First-principles data

When rhombohedral KCu4P3 (R-3m) is calculated with r²SCAN+D3(BJ)-ATM, the formation energy is -0.17 eV/atom.

When monoclinic Ru3Co2Al5 (P2/m) is calculated with MACE-MPA-0 (machine-learned potential), the formation energy is -0.64 eV/atom.